Q: What does r²SCAN+rVV10 give for In2Si9C9O4 [P3m1] (spin polarisation off)?
A: The formation energy is -0.71 eV/atom.

Q: What does r²SCAN+rVV10 give for K3TlPt2Te4 [C2]?
A: The formation energy is -0.79 eV/atom.

Q: What does r²SCAN+rVV10 give for CsPb10ScHfO24 [Cm]?
A: The formation energy is -1.43 eV/atom.

Q: What does r²SCAN+rVV10 give for Ge [P222]?
A: The formation energy is 0.16 eV/atom.

Task: estimate the r²SCAN+U result for Na3Fe3Te2O12 [Ia-3d].
Answer: formation energy -1.64 eV/atom

Task: estimate the r²SCAN+rVV10 result for LiBiSe2 [P-3m1].
Answer: formation energy -0.80 eV/atom

Q: What does r²SCAN+rVV10 give for AgGa11O12F12 [C2]?
A: The formation energy is -2.32 eV/atom.

Q: What does DFT-r2SCAN give for HfIr5Ga2 [I4/mmm]?
A: The formation energy is -0.63 eV/atom.

Task: estimate the DFT-r2SCAN result for In2Ti10N9 [R-3m].
Answer: formation energy -1.70 eV/atom

Q: What does r²SCAN+rVV10 give for Gd2GeO5 [P21/c]?
A: The formation energy is -3.15 eV/atom.

Q: What does DFT-PBEsol give for NaMg15Hf15MoB64 [P6/mmm]?
A: The formation energy is -0.55 eV/atom.

Q: What does DFT-r2SCAN give for Ba2Sr3O(O2)4 [I4/mmm]?
A: The formation energy is -2.17 eV/atom.

Task: estimate the DFT-r2SCAN result for PbZnO2 [Pnnm].
Answer: formation energy -1.39 eV/atom

Task: estimate the DFT-r2SCAN result for Cr2GeO6 [Cmmm].
Answer: formation energy -2.05 eV/atom

Q: What does r²SCAN+rVV10 give for CsCdAs [P-6m2]?
A: The formation energy is -0.53 eV/atom.

Task: estimate the DFT-r2SCAN result for Nb5C2 [C2/c].
Answer: formation energy -0.42 eV/atom

Task: estimate the DFT-r2SCAN result for Hf2ZrOs3Ir3Al3 [P3m1].
Answer: formation energy -0.87 eV/atom

Q: What does DFT-HSE06 give for BaMg3Ga2Ge2O10Cl2 [P2_1/m]?
A: The formation energy is -2.28 eV/atom.

Q: What does DFT-r2SCAN give for Re2PtC [R-3m]?
A: The formation energy is -0.05 eV/atom.

Q: What does DFT-r2SCAN give for Y2Pd [I4/mmm]?
A: The formation energy is -0.56 eV/atom.

Q: What does DFT-HSE06 give for BaFe2(P2O7)2 [P-1]?
A: The formation energy is -2.38 eV/atom.

Q: What does DFT-r2SCAN give for LaBi7Sc8O24 [R3]?
A: The formation energy is -2.70 eV/atom.

Q: What does DFT-r2SCAN give for BaIrSi3 [I4mm]?
A: The formation energy is -0.56 eV/atom.

Task: estimate the DFT-r2SCAN result for Ba6La3Cu6Ta3O25 [Cmmm].
Answer: formation energy -2.60 eV/atom